Simulation summary

compound  symmetry  theory  remark  result  observed
Mg2PbSnSe4  Pmm2  HSE06  -  cell parameter a 4.035 Å; unit-cell edge length b 5.901 Å; cell length c 8.299 Å  -
NiSO4 (nickel sulphate)  Cmcm  r2SCAN  not the ground state  largest atomic spin magnetic moment 1.731 μ_B  ordered moment 2.1 μB (orthorhombic, for Ni, 4.2 K)